Al2AsBi (No. 122) by HSE06 → lattice parameter a 6.018 Å, lattice constant c 11.95 Å, mass density 5.188 g cm⁻³, average nearest-neighbor distance 2.545 Å, shortest interatomic distance d_min 2.486 Å
La12In3Al (No. 123) by r2SCAN → lattice parameter a 5.046 Å, lattice constant c 20.26 Å
ScPd5Te (No. 123) by r2SCAN → lattice parameter a 4.062 Å, lattice constant c 7.396 Å
Ti6AlAs2 (No. 189) by r2SCAN → lattice parameter a 6.840 Å, lattice constant c 3.628 Å
MgZn2WO6 (No. 146) by r2SCAN → lattice parameter a 5.165 Å, lattice constant c 13.82 Å
stannite Ag2CdGeSe4 by HSE06 → lattice parameter a 5.901 Å, lattice constant c 12.26 Å, mass density 5.575 g cm⁻³, average nearest-neighbor distance 2.488 Å, shortest interatomic distance d_min 2.381 Å
Ge3Si8C (P3m1), As substituting for Si (site 5 of 8), 1 in 32 by r2SCAN → lattice parameter a 3.787 Å, lattice constant c 18.54 Å, average nearest-neighbor distance at the 4-coordinate dopant site 2.433 Å, change in average atomic volume 0.155 %
stannite-type Cu2CdGeTe4, substitutional Pb on the Cu site, 1 of 8 replaced by r2SCAN → lattice parameter a 6.276 Å, lattice constant c 12.23 Å, average nearest-neighbor distance at the 4-coordinate dopant site 3.058 Å, change in average atomic volume 5.070 %
Cr3Se4 (P-1), Ti substituting for Cr (site 1 of 2), 1 in 12 by r2SCAN → lattice parameter a 3.649 Å, b lattice parameter 6.360 Å, lattice constant c 6.952 Å, average nearest-neighbor distance at the 6-coordinate dopant site 2.635 Å, change in average atomic volume 0.015 %
Sc4AsSb3 (No. 65), substitutional Se on the As site, 1 of 4 replaced by r2SCAN → lattice parameter a 8.195 Å, b lattice parameter 11.57 Å, lattice constant c 4.083 Å, average nearest-neighbor distance at the 6-coordinate dopant site 2.878 Å, change in average atomic volume 0.096 %
Ba2AlSbO6 (Fm-3m), Zn substituting for Al, 1 in 4 by r2SCAN → lattice parameter a 8.029 Å, average nearest-neighbor distance at the 6-coordinate dopant site 2.079 Å, change in average atomic volume 2.333 %
L12 TiIr3 (No. 221), substitutional Mo on the Ir site, 1 of 24 replaced by r2SCAN → lattice parameter a 3.859 Å, average nearest-neighbor distance at the 12-coordinate dopant site 2.746 Å, change in average atomic volume 0.592 %
InSb3SeTe5 (No. 160), substitutional Ga on the In site, 1 of 4 replaced by r2SCAN+D3(BJ) → lattice parameter a 4.208 Å, lattice constant c 60.53 Å, average nearest-neighbor distance at the 3-coordinate dopant site 2.522 Å, change in average atomic volume -0.805 %
Sr2CuCrO3S (No. 129) by r2SCAN → lattice parameter a 3.898 Å, lattice constant c 15.42 Å
YFeIn5 (No. 47), substitutional Zr on the Y site, 1 of 4 replaced by PBEsol → lattice parameter a 4.507 Å, b lattice parameter 4.501 Å, lattice constant c 7.418 Å, average nearest-neighbor distance at the 12-coordinate dopant site 3.164 Å, change in average atomic volume -1.543 %
Ca3Ag2Ga (No. 123) by r2SCAN → lattice parameter a 3.616 Å, lattice constant c 11.36 Å